Simulation summary

Q: What does r2SCAN give for tetragonal Pd$_{14}$MnMg (space group P4/mmm, no. 123)?
A: The average Bader volume of Mg is 5.2 Å3, the average Bader volume of Mn is 10.7 Å3 and the average Bader volume of Pd is 16.0 Å3.

Task: estimate the r2SCAN result for Hf6CoAs2 (space group P-62m).
Answer: perceptual lightness L* 77, colour parameter a* 3, b* 2 and C*$_{ab}$ 4

Q: What does r2SCAN give for monoclinic AuCo$_{5}$La$_{12}$ (space group C2/m, no. 12)?
A: The net magnetization is 0.00 μB/atom.

Q: What does r2SCAN give for tetragonal CuErSb$_{2}$ (space group P4/nmm, no. 129)?
A: The free-carrier plasma frequency is 5.16 eV, the square root of the mean-square Fermi velocity is 8.81 ×10⁵ m/s, the λ × ρ$_{0}$ is 19.0 ×10⁻¹⁶ Ω m², the smallest principal plasma frequency is 2.43 eV, the maximum plasma energy ħω_p is 6.08 eV and the resistivity scaling figure of merit ρλ for the best axis is 14.4 ×10⁻¹⁶ Ω m².